La2Ni4AgP3 [P-4m2], neutral La-on-Ni antisite (site 1 of 3), 30-atom cell
functional: HSEsol
DOS within ~0.4 eV of EF: 0.290 states/eV per atom

Mg2Pd5PtB [I4mm]
functional: r²SCAN
mean atomic volume: 14.6 Å3/atom

In3GaNAs3 [Cm], (010)-oriented surface, 6.0 Å film
functional: HSE12s
IP: 5.45 eV

Si2Te2I [P-1], sheet, 2 layers
functional: HSE06+D3
IP: 5.34 eV